Calculations on the (N(O) + Al(Y)) complex in bixbyite yttrium oxide (charge 0, spin 1/2, on the Y site with 6 O at a mean 2.28 Å, about C1 symmetry, nucleus: O with 4 Y at 2.22 to 2.31 Å, 4.69 Å from the atom with the most spin) with HSE yield a principal ¹⁷O hyperfine value (smallest in size) of -2.42 MHz, a principal ¹⁷O hyperfine value (middle in size) of -2.53 MHz, a principal ¹⁷O hyperfine value (largest in size) of -6.37 MHz and a core-polarization part of the isotropic ¹⁷O hyperfine coupling of 0.95 MHz. With rev-vdW-DF2 on r2SCAN+rVV10 geometries, we obtain for the reaction Ga-O + HF → Ga-F + H-O of one molecule with one Ga-O bond in Ga2O3 glass (bond selected as typical, Ga–O distance 1.84 Å, first shell of 5 O for the attacked Ga and 3 Ga for the leaving O, Ga–O–Ga angles involving the bond 99°, 129°) (remark: not checked against measurements; a learned potential made the glass; other bonds change too; the search is unsure in glasses with a metal) an energy of the molecule beside the bond before it reacts (relative to the free gas and the empty glass) of -0.59 eV. With LAK on r2SCAN geometries, we obtain for a Ga atom (neighbours O at 1.82, 1.83, 1.85 and 1.85 Å; nearest metal Zn at 2.74 Å; 4.88 Å from the defect) at an O vacancy holding one H (charge 0; as H on metal; the missing O was bonded to 2 Ga and 1 Zn; nearest metals Zn at 1.6 Å, Ga at 1.9 Å, Ga at 2.1 Å, Zn at 3.1 Å and Zn at 3.5 Å) in amorphous Ga-Zn-O with Ga:Zn = 1:2 (remark: a learned potential made the glass; this form is never the stable one in HSE06) a net s spin on the atom (in its PAW sphere) of 0.003 electrons, a net p spin on the atom (in its PAW sphere) of 0.005 electrons and a net d spin on the atom (in its PAW sphere) of 0.002 electrons. Calculations on the gas-phase oxidative addition Rh(acac)(cod) + CH4 → RhH(acac)(CH3)(cod) (acac: acetylacetonate, cod: 1,5-cyclooctadiene) with transition-state theory with Eckart tunneling on ωB97M-V//ωB97X-D3(BJ) (remark: this method missed its lab check on rates; may be far slower at low pressure) yield a log10 of the reaction probability per collision (100 °C, high-pressure limit) of -25.7, a log10 of the reaction probability per collision (200 °C, high-pressure limit) of -21.1, a log10 of the reaction probability per collision (300 °C, high-pressure limit) of -18.0 and a log10 of the reaction probability per collision (400 °C, high-pressure limit) of -15.9. With r²SCAN, we obtain for an In atom (bonded to 5 O; to 6 O without the defect; 3.02 Å from the defect) at interstitial H (charge -1; as a hydroxyl; nearest metals Zn at 2.3 Å, Zn at 2.4 Å, In at 2.6 Å, Ga at 2.6 Å and Ga at 2.7 Å) in non-crystalline In–Ga–Zn oxide with [In]:[Ga]:[Zn] = 2:3:1 (remark: not checked against measurements; a learned potential made the glass; metals trap two of the electrons, and in HSE06 such forms are almost never as stable as charge +1; includes a lasting rearrangement of the glass; without the cell's charged background, about 0.2 eV higher per unit of positive charge; with the core hole its sign may differ) an initial-state In 1s binding-energy shift (relative to its element's mean in the defect-free film) of -0.29 eV and an initial-state In 1s binding-energy shift (relative to the same atom without the defect) of -0.03 eV. With binary-encounter-Bethe (BEB) theory on Hartree-Fock orbitals with an ωB97M-V threshold, we obtain for gaseous Pd(OH)(hfac) (name: (hexafluoroacetylacetonato)(hydroxo)palladium) (remark: not checked against measurements) an electron-impact ionization rate coefficient (Maxwellian electrons, kT = 2 eV) of 2e-16 m³/s, an electron-impact ionization rate coefficient (Maxwellian electrons, kT = 3 eV) of 1.8e-15 m³/s, an electron-impact ionization rate coefficient (Maxwellian electrons, kT = 5 eV) of 1.4e-14 m³/s and an electron-impact ionization rate coefficient (Maxwellian electrons, kT = 10 eV) of 9.4e-14 m³/s. With HSE, we obtain for Si on Ga's site with added H near the interface of Al2O3 on cation-terminated In0.5Ga0.5As(001) (d = 3.7 Å into In0.5Ga0.5As, measured from interface 1 (Al2O3 on the upper, cation-terminated (001) face of In0.5Ga0.5As)) (remark: one site in one model; the passivant doesn't stay bonded at the defect; includes a wider rearrangement of the stack; not checked against measurements) a passivation reaction energy (negative if exothermic) exchanging atoms with H2 molecules (Fermi level at mid-gap of In0.5Ga0.5As) of 0.63 eV. Calculations on a Si atom (bonded to 2 C and 2 Cl, and to N of the surface) of intact adsorbed SiMe2Cl2 on bare TiN(100) (coverage 0.86 per nm²) with PBEsol ΔSCF on r2SCAN+rVV10 geometries (remark: its lab check passed, but had no case like this; partly dissociated, with a bond stretched by over 18%; at best metastable, as a reacted form is lower) yield a core-level Si 2p3/2 binding energy (from the Fermi level, calibrated to one measured line) of 102.01 eV. Calculations on an O atom (bonded to 2 Ga and 1 Zn; to 3 Ga and 1 Zn without the defect; 3.12 Å from the defect) at an O vacancy (charge 0; the missing O was bonded to 3 Ga; nearest metals Ga at 1.5 Å, Ga at 1.8 Å, Ga at 2.4 Å, Zn at 3.2 Å and Ga at 3.5 Å) in amorphous Ga-Zn-O with Ga:Zn = 5:1 with HSE06 on r2SCAN geometries (remark: such values missed their lab check; a learned potential made the glass) yield a quadrupole coupling C_Q of ¹⁷O of 6.09 MHz. Calculations on the gas-phase dissociative ionization e⁻ + GaCp3 → GaCp2 + Cp⁺ + 2 e⁻ with B2GP-PLYP-D3(BJ)//ωB97X-D3(BJ) (remark: not checked against measurements) yield a thermochemical threshold energy at 0 K of 10.90 eV. Calculations on the (V(O) + Li(Mg)) complex in rock-salt magnesium oxide (charge 0, spin 1/2, about C4v symmetry, nucleus: Mg with 5 O at 2.04 to 2.12 Å, 3.12 Å from the atom with the most spin, mean of 4 alike) with PBEsol on HSE06 geometries (remark: the isotropic part lacks core polarization) yield an isotropic ²⁵Mg hyperfine coupling a of -14.5 MHz and an axial ²⁵Mg hyperfine coupling b (A∥ = a + 2b) of -1.37 MHz. Calculations on the band of the O-H stretch of hydrogen-bonded OH bonded to two Zn (one mode per cell) at the reacting site after the step O-SiH3* + H2O → O-SiH2(OH)* + H2 (earlier: SiH3(NiPr2) binds at O-H and loses NiPr2 as HNiPr2) on amorphous InGaZnO4 with 6.9 OH per nm² (1.2 nm² cell) with r2SCAN+rVV10 (remark: such values missed their lab check in r2SCAN+rVV10; one small patch, and a learned potential made the glass; the product may have lower forms) yield a harmonic wavenumber of 3646 cm-1 and a harmonic wavenumber with D in place of H of 2655 cm-1. Calculations on C on O's site next to N on O's site in HfZrO4 (Pc) (polar orthorhombic phase, Hf and Zr in alternate (001) planes, charge 0, spin 1/2, on the O site with 2 Hf and 2 Zr at a mean 2.19 Å and the O site with 2 Hf and 2 Zr at a mean 2.19 Å, about C1 symmetry, nucleus: Hf with 6 O at 2.07 to 2.22 Å and 1 C at 2.38 Å, 2.38 Å from the atom with the most spin) with r2SCAN on HSE06 geometries yield a net spin on the atom (in its Voronoi cell) of 0.057 electrons. Calculations on a Zn atom (bonded to 4 O; 2.78 Å from the defect) at interstitial H (charge -1; as H on metal; nearest metals Zn at 1.6 Å, Zn at 2.2 Å, Zn at 2.4 Å, Zn at 2.8 Å and Ga at 2.8 Å) in amorphous Ga-Zn-O with Ga:Zn = 1:1 with HSE06 on r2SCAN geometries (remark: such values missed their lab check; a learned potential made the glass; usually not the lowest form at this charge; includes a lasting rearrangement of the glass) yield a quadrupole coupling C_Q of ⁶⁷Zn of -17.8 MHz. With r2SCAN+rVV10, we obtain for a ferroelectric Pca2_1 ZrO2(001) film sandwiched between Mo(110) electrodes under short-circuit conditions (8 cation planes thick, bcc Mo strained to fit the film, abrupt single-domain model, polarization counted from cubic fluorite, with 1/2 H added for each outermost cation at its top interface, polarized toward the top interface, at the interface that the polarization points away from) (remark: not checked against measurements) a distance from the film's outermost cations to the electrode's first plane of 2.79 Å, a buckling of the electrode's first plane of 0.27 Å, a Bader charge of the nearer half of the electrode of 3.03 e/nm², a mean Bader charge of the film's outermost O of -1.25 e and a greatest height of the film's O beyond its outermost cations of 1.49 Å. With rev-vdW-DF2, we obtain for C in a subsurface interstitial site of stepped Rh(211) (1.4 × 10¹⁴ C atoms/cm², most stable position down to a depth of 2.15 Å) (remark: this method missed its lab check on pure metals) an absorption energy (C taken from gaseous CH4 minus 2 H2, negative if exothermic) of 1.59 eV and an energy relative to C on the surface of 0.69 eV.